Computed values

| crystal | system | theory | remark | excess stress per surface in the direction of the 5.27 Å cell edge (positive values tensile) [N/m] | excess stress per surface transverse to the 5.27 Å cell edge (positive values tensile) [N/m] | magnitude of the excess shear force per unit length per face along the 5.27 Å cell edge [N/m] |
|---|---|---|---|---|---|---|
| isolated slab with 8 metal-atom layers built from bulk ferroelectric Pca21 ZrO₂ in the (011) orientation | polar axis [001], 1 × (O → NH) per side per 38 Å², surfaces named by the polarization before relaxation | r2SCAN+rVV10 | not checked against measurements; the film left that phase as it relaxed, and what it became depends on the search | -4.34 | 8.69 | 0.02 |